Simulation summary

r2SCAN with HSE06 band edges gives barium at the potassium position in rhombohedral CrK<sub>3</sub>MnO<sub>8</sub> (#160) (3a site (0, 0, 0.19), in equilibrium with the host's decomposition products) (remark: further charges may be stable; Its formation energy is below zero at every Fermi level, so either the crystal takes up this defect in bulk, or a competing phase that would limit it isn't listed) a formation energy at the VBM for charge state +1 of -1.28 eV and a formation energy at the VBM for charge state 0 of -0.60 eV. r²SCAN gives the (10-10) surface of SrNi2Ge (P63/mmc) (ending in 2 Ge over SrNi2) an electron work function of 4.29 eV. r2SCAN+rVV10 predicts that a disordered solid solution of Pb<sub>0.5</sub>La<sub>0.5</sub>Se (#225) (remark: The cell didn't keep the structure that is given, since its atoms moved up to 1.4 Å from their sites, so its values are those of a distorted form) has an E<sub>mix</sub> of 35.7 meV/atom, an interaction parameter Ω of 0.286 eV per shared site, a mass density of 6.98 g/cm3 and a unit-cell volume increase over the Vegard value of 5.2 %. r²SCAN predicts that tetragonal IrNiO<sub>4</sub>(101) surface (#109) (Ni-terminated, with O beneath and, on the other side, O-terminated, with IrO<sub>2</sub>, O and Ir beneath) has a mean E<sub>surf</sub> of 1.52 J m⁻² and a tensile surface stress averaged over both faces and all in-plane directions of -0.4 N/m. r²SCAN gives CuTmAs2 (1 0 2) (P4/nmm, tetragonal) (top layer CuAs, then Tm) a mean tensile surface stress (τ<sub>11</sub> + τ<sub>22</sub>)/2 of 0.1 N/m. r²SCAN gives carbon interstitial migration in corundum alumina (+4 charge state) (remark: r2SCAN's barrier changed by +0.65 eV from the smaller supercell to the larger, so it may not be converged in the cell's size; this method missed its lab check) a three-dimensional diffusion barrier of 4.06 eV. r²SCAN predicts that monoclinic BaO<sub>12</sub>Sr<sub>3</sub>Zr<sub>4</sub>(010) surface (#6) (terminated by 2 O, with 2 Zr beneath, from the bulk band edges) has a VBM depth below vacuum of 5.80 eV. r2SCAN+rVV10 with HSE06 band edges gives an indium-site vacancy in monoclinic InSiTe<sub>3</sub> (#12) (at the allowed chemical potentials that minimize its formation energy) (remark: further charges may be stable) a formation energy at the VBM for charge state -3 of 3.73 eV. r2SCAN with HSE06 band edges predicts that Ba vacancy in BaCu2O2 (I41/amd) (in the growth that favours it most) (remark: further charges may be stable) has a formation energy at the VBM for charge state -2 of 2.54 eV. HSE06 predicts that Cl on O's site in CaBi2O4 (C2/c) (site 8f at 0.1 0.06 0.28) has a (+/-) transition level above the valence band of 3.12 eV and a (+/-) transition level below the conduction band of 0.55 eV. r²SCAN gives tetragonal Cu<sub>2</sub>O<sub>4</sub>Sr(101) surface (#88) (terminated by a half layer of Cu, with Sr beneath, from the bulk band edges) a VBM depth below vacuum of 4.44 eV. DD-RSH-CAM predicts that interstitial hydrogen in orthorhombic As<sub>4</sub>Ba<sub>2</sub>Sr (#43) has a (+/-) transition level above the valence band of 0.82 eV and a (+/-) transition level below the conduction band of 0.43 eV.